Computed values

compound; space group; theory; remark; result
BaFe2Se4; I4/m; r2SCAN meta-GGA; "not the ground state; without LO-TO splitting"; ω_max(Γ) 308 cm^-1
YAuIn5; P4/mmm; DFT-LDA; -; formation energy per atom -0.34 eV/atom
Y3TaO7; C2221; HSEsol; -; calculated band gap 5.19 eV
Sc4Au3In; R-3m; PET-OMat-S (machine-learned potential); -; "elastic constant C44 25.36 GPa; Hill-averaged Poisson ratio 0.348; polycrystalline P-wave velocity 3.814 km/s; polycrystalline transverse sound velocity 1.842 km/s; Debye temperature from elastic constants 225.3 K"